## MoAg4 in I4/mmm
TM results
remark: doubtful: it includes the strain energy of another functional's geometry
formation energy: 0.24 eV/atom

## Ag6InGe in Fmmm
DFT (PBEsol) results
formation energy: 0.01 eV/atom

## SrCaCu2Al6 in Amm2
DFT (r2SCAN) results
formation energy: -0.31 eV/atom

## Ti8SiC3 in R-3m
r²SCAN+rVV10 results
formation energy: -0.51 eV/atom

## InSbS3Se in P1
PET-OMat-S (machine-learned potential) results
formation energy: -0.23 eV/atom

## CdSiF6 in R-3
DFT (r2SCAN) results
formation energy: -3.08 eV/atom

## CuZnO2 in P3m1
RPA@r²SCAN results
formation energy: -1.05 eV/atom

## Pb2SnS3 in Pmmn
DFT (r2SCAN) results
formation energy: -0.59 eV/atom

## SrPd2Pb2 in P4/nmm
optB86b-vdW results
remark: doubtful: it includes the strain energy of another functional's geometry
formation energy: -0.48 eV/atom

## MgBiSeS in R3m
hybrid DFT (HSE06) results
remark: doubtful: it includes the strain energy of another functional's geometry
formation energy: -0.62 eV/atom

## Mn2P2O7 (manganese(II) pyrophosphate) in P21/c
DFT (PBEsol) results
formation energy: -2.04 eV/atom

## Ba2SiGeTe6 in P-1, P-1 ordering, 0% unlike pairs
BEEF-vdW results
remark: doubtful: it includes the strain energy of another functional's geometry
formation energy: -0.73 eV/atom